First-principles data

low quartz (SiO₂), Cu_{Si} center, charge +1, spin 2, about C2 symmetry, nucleus: O with 2 Si at 1.59 to 1.63 Å, 4.29 Å from the atom with the most spin, mean of 2 alike | r2SCAN on HSE06 geometries (remark: a lower, rearranged state exists) | CQ(¹⁷O): -4.87 MHz | integrated spin magnetization in the atom's Voronoi volume: 0.059 electrons
the reaction N2* → 2 N* on Al-terminated Al3Ta(110) | optB88-vdW//rev-vdW-DF2 (remark: the same calculation in rev-vdW-DF2 missed its lab check) | forward activation barrier from the adsorbed reactant: 0.13 eV | transition-state energy relative to the gas-phase reactant: -0.01 eV
t-phase Hf₀.₅Zr₀.₅O₂ (space group P42/nmc) with 6.25 cation% Si, εxx = εyy = +1% referred to the polar phase's (111) plane, this phase's own lowest-energy orientation, one SQS realization, Hf₁₅Zr₁₅Si₂O₆₄ | r2SCAN (remark: not checked against measurements; the tetragonal cell is distorted, and is tetragonal only on average) | mean optical dielectric constant: 4.75
added Cu atom in a-Zn₂SiO₄, in charge state +2, mean value across supercells | r2SCAN (remark: not checked against measurements; a learned potential made the glass; a lower path may be missing) | diffusion barrier for 10 Å of travel starting at the global-minimum site: 2.22 eV